First-principles data

- Ti2Ni2In (space group P4/mbm): r2SCAN shear modulus of elasticity 72.6 GPa, Young's modulus (Y) 188 GPa
- NiTcO3 (space group R3): r²SCAN+U calculated energy gap 1.58 eV